Crystal  Case  Functional  Remark  Quadrupole coupling C_Q of ¹¹⁵In [MHz]
amorphous oxide with a metal composition of In:Ga:Zn = 3:2:1  In atom (bonded to 6 O at 2.11 to 2.36 Å), sample 5, generated by quenching, no defect introduced  HSE06 on r2SCAN geometries  such values missed their lab check, which had only other elements; a learned potential made the glass  137